| crystal | case | functional | remark | result |
|---|---|---|---|---|
| a 4-atom W cluster on bare Si(100), with buckled dimers (p(2×2)) | lowest heaped or upright form | r²SCAN+rVV10 | an atom lies within the surface | shortest intracluster W–W distance 2.39 angstrom; shortest distance to a surface Si atom 2.43 angstrom; μ_spin(cluster), Hirshfeld 0.0 μB; binding energy of the cluster to the surface, relative to the free cluster in the same frozen geometry (positive if bound) 12.70 eV |
| W_4 on α-cristobalite SiO2(101) with 4.9 F/nm² | lowest flat-lying form | r²SCAN+rVV10 | - | shortest intracluster W–W distance 2.29 angstrom; shortest distance to a surface F atom 2.39 angstrom; net Bader charge of the cluster 0.22 e; μ_spin(cluster), Hirshfeld 0.1 μB; binding energy of the cluster to the surface, relative to the free cluster in the same frozen geometry (positive if bound) 1.02 eV |
| 2-atom W cluster on bare distorted cubic TaN(100) | lowest flat-lying form | DFT-PBEsol | a soft, vacancy-free slab, unlike the real crystal | shortest intracluster W–W distance 2.38 angstrom; shortest distance to a surface N atom 1.95 angstrom; net Bader charge of the cluster 0.08 e; μ_spin(cluster), Hirshfeld 0.0 μB; binding energy of the cluster to the surface, relative to the free cluster in the same frozen geometry (positive if bound) 7.96 eV |
| 5-atom tungsten cluster supported on bare β-Mo2N(001) | lowest flat-lying form | DFT-PBEsol | - | shortest intracluster W–W distance 2.44 angstrom; shortest distance to a surface N atom 2.01 angstrom; net Bader charge of the cluster 0.25 e; μ_spin(cluster), Hirshfeld 0.0 μB; binding energy of the cluster to the surface, relative to the free cluster in the same frozen geometry (positive if bound) 18.81 eV |
| W_6 cluster on monolayer MoSe2 | lowest heaped or upright form | r²SCAN+rVV10 | - | shortest intracluster W–W distance 2.40 angstrom; shortest distance to a surface Se atom 2.45 angstrom; net Bader charge of the cluster 1.36 e; μ_spin(cluster), Hirshfeld 0.0 μB; binding energy of the cluster to the surface, relative to the free cluster in the same frozen geometry (positive if bound) 5.43 eV |
| a 5-atom W cluster on Ru(0001) | lowest flat-lying form | r²SCAN+rVV10 | - | shortest intracluster W–W distance 2.44 angstrom; shortest distance to a surface Ru atom 2.40 angstrom; net Bader charge of the cluster 1.51 e; μ_spin(cluster), Hirshfeld 0.0 μB; binding energy of the cluster to the surface, relative to the free cluster in the same frozen geometry (positive if bound) 20.43 eV |
| a 4-atom W cluster on TiN(111), with a full layer of F in the places of the next N | lowest heaped or upright form | r²SCAN+rVV10 | a lower structure may have been missed; an idealized termination | shortest intracluster W–W distance 2.29 angstrom; shortest distance to a surface F atom 2.25 angstrom; net Bader charge of the cluster 0.93 e; μ_spin(cluster), Hirshfeld 1.0 μB; binding energy of the cluster to the surface, relative to the free cluster in the same frozen geometry (positive if bound) 1.64 eV |
| W_6 cluster on monolayer MoS2 | lowest heaped or upright form | r²SCAN+rVV10 | - | shortest intracluster W–W distance 2.42 angstrom; shortest distance to a surface S atom 2.31 angstrom; net Bader charge of the cluster 1.89 e; μ_spin(cluster), Hirshfeld 1.2 μB; binding energy of the cluster to the surface, relative to the free cluster in the same frozen geometry (positive if bound) 6.94 eV |
| 2-atom tungsten nucleus on the clean α-Al2O3(0001) surface | lowest heaped or upright form | r²SCAN+rVV10 | the heaped form may be barely stable, or a saddle | shortest intracluster W–W distance 2.23 angstrom; shortest distance to a surface O atom 2.14 angstrom; net Bader charge of the cluster 0.44 e; μ_spin(cluster), Hirshfeld 2.1 μB; binding energy of the cluster to the surface, relative to the free cluster in the same frozen geometry (positive if bound) 2.51 eV |